r2SCAN+rVV10 predicts that omega-titanium has a mean density of states in a window of roughly ±0.4 eV centred on EF of 1.019 states/eV per atom.
vdW-DF-cx gives the (100) rutile chromium dioxide surface [No. 136] (6.6 Å thin film) a mean density of states in a window of roughly ±0.2 eV centred on EF of 0.411 states/eV per atom, a degree of spin polarisation around EF of 99.86 % and a largest local magnetic moment (spin contribution) of 2.285 μ_B.
PET-OMat-S (machine-learned potential) predicts that a neutral Ti vacancy (next to 3 N) in Ti5Al2CN2 [R-3m] (40-atom cell, from the pure elements) has a formation energy E_f of 3.22 eV.
r²SCAN predicts that the (110) surface of Ti5Co4Al [P4/mmm] (6.1 Å film) (remark: doubtful) has a work function of 4.22 eV.
r²SCAN predicts that a neutral vacant oxygen site (site 5 of 6) in copper zinc tungsten oxide (CuZn₂WO₆) [No. 1] (supercell size: 30 atoms) has a net spin magnetic moment per cell of 1 μ_B and a largest local magnetic moment (spin contribution) of 0.594 μ_B.
vdW-DF-C09 predicts that the Hf-Sc-Rh-In compound Hf₃Sc₃Rh₄In₆ [No. 38] has a mean density of states in a window of roughly ±0.4 eV centred on EF of 0.564 states/eV per atom.
HSE predicts that a (010)-oriented surface of magnesium cadmium zinc sulfide (Mg₂Cd₂ZnS₅) [No. 8] (6.0 Å thin film) has a CBM depth below vacuum of 3.25 eV.
BEEF-vdW predicts that a (100)-oriented surface of cobalt vanadium oxide (CoVO₄) [No. 12] (5.5 Å thin film) has a CBM depth below vacuum of 7.23 eV.
HSE06+D3(BJ) predicts that beta-tellurium monoiodide has a computed largest Eg near the Fermi energy of 1.349 eV and a computed energy separation between the highest filled and lowest empty states of 1.349 eV. Experiment gives it a band gap of 0.78 eV (β, single crystal, thermal gap from conductivity, electrical conductivity vs temperature).
r2SCAN+D3(BJ) predicts that tantalum sulfide (Ta₅S₈) [No. 12] has a mean density of states in a window of roughly ±0.4 eV centred on EF of 0.316 states/eV per atom.
r²SCAN predicts that a (110)-oriented surface of Sc-Pt-Zn compound ScPt₂Zn [No. 123] (7.0 Å thin film) has a mean density of states in a window of roughly ±0.2 eV centred on EF of 0.313 states/eV per atom.
GGA-PBEsol gives the Fe-Co-Ni compound FeCoNi₂ [No. 164] a ΔEf of 0.01 eV atom⁻¹.
GGA-PBEsol predicts that Zn substituting for Ni in BaVNiAs2 [I-4m2] (1 in 5) has a mean density of states in a window of roughly ±0.4 eV centred on EF of 0.600 states/eV per atom, a degree of spin polarisation around EF of 32.91 %, a net spin magnetic moment per cell of 6.391 μ_B and a largest local magnetic moment (spin contribution) of 1.226 μ_B.
GGA-PBEsol predicts that a substitutional molybdenum impurity at the chromium site in V-Cr-Fe compound VCrFe₂ [No. 216] (1 of 8 replaced) has a mean density of states in a window of roughly ±0.4 eV centred on EF of 1.064 states/eV per atom, a degree of spin polarisation around EF of 22.68 %, a net spin magnetic moment per cell of 23.99 μ_B and a largest local magnetic moment (spin contribution) of 1.844 μ_B.
HSE predicts that the (110) cubic barium fluoride surface [No. 225] (10.9 Å thin film) has an E_vac − E_VBM of 7.76 eV.
HSE predicts that a neutral vacant titanium site (site 2 of 2) in titanium selenide (Ti₂Se₃) [No. 11] (supercell size: 30 atoms) has a mean density of states in a window of roughly ±0.4 eV centred on EF of 0.337 states/eV per atom.